r²SCAN gives Ta4TiSc3C8 (R-3m, No. 166) a shear modulus of elasticity of 203 GPa.
r²SCAN predicts that the (104) surface of NiIr (Pnma) has a surface energy of 2.3 J/m^2.
a learned potential, on slabs that it relaxed and DFT didn't gives Al3CrO6 (P21/m) an area-weighted surface energy of the Wulff shape (MLIP-relaxed slabs, no DFT relaxation) of 1.22 J/m^2, an area fraction of the dominant facet family in the Wulff shape (MLIP-relaxed slabs, no DFT relaxation) of 52 %, a flatness of the Wulff polyhedron based on surface slabs relaxed only with a machine-learned force field of 1.4, an equilibrium crystal shape (ECS) elongation from MLFF-relaxed slabs without DFT relaxation of 1.13 and a Wulff shape sphericity (MLIP-relaxed slabs, no DFT relaxation) of 0.81.
r²SCAN predicts that Zr2Y2N3 (C2/m, No. 12) has a magnetic moment per atom of 0.0 μB per atom.
r²SCAN gives NiLa2N (Cmcm, No. 63) a compression modulus of 82 GPa.
HSE predicts that La2Bi3Ga3O12 (P63) has an average volume per atom of 17 Å3/atom.
r2SCAN+rVV10 gives Li3Ga2O6B (Cmc2_1, No. 36) a magnetic moment per atom of 0.0 μB per atom.
r2SCAN+U gives CoSbO4 (P-42_1m, No. 113) a compression modulus of 212 GPa.
r²SCAN predicts that Co2MnTa (Fm-3m, No. 225) has a ΔEf of -0.3 eV per atom.
r²SCAN predicts that AlYCaSiO6 (Pc, No. 7) has a shear modulus of elasticity of 135 GPa and a Young modulus of 337 GPa.
r²SCAN predicts that a (30-32)-oriented surface of TlNiDy (P-62m, No. 189) (non-spin-polarized) has an electron work function of 3.6 eV.
r²SCAN predicts that Ir13Co5Mn2 (P4/mmm, No. 123) has a magnetic moment per atom of 0.0 μB per atom.
r²SCAN predicts that Ca8Al3 (P-1) (remark: the magnetic order is undecided) has a magnetic moment per atom of 0.0 μB per atom.
r²SCAN gives Mn8Co15AuSn8 (F-43m) a volumetric mass density of 9.47 g cm⁻³, an energy above the convex hull of competing phases of 13 meV atom⁻¹, a cohesive energy of the solid of 4.07 eV per atom and a density of states at the Fermi level of 0.31 per eV per atom.
r²SCAN predicts that Al6Tc (Cmcm, No. 63) has a volumetric mass density of 3.88 g cm⁻³, an energy above the convex hull of competing phases of 14 meV atom⁻¹, a cohesive energy of the solid of 4.25 eV per atom and a density of states at the Fermi level of 0.22 per eV per atom. In the lab, it shows a density of 3.83 g/cm³ (X-ray).
r2SCAN+rVV10 gives Mo2Te3Se (P63/mmc) a shear modulus of elasticity of 29 GPa and a Young modulus of 71 GPa.